First-principles data

formula	space group	theory	elastic constant (C11) [GPa]	elastic constant (C12) [GPa]	elastic constant (C13) [GPa]	elastic constant (C33) [GPa]	elastic constant (C44) [GPa]
B2CaPt6	P6/mmm, No. 191	r²SCAN	276	135	99.7	420	17.6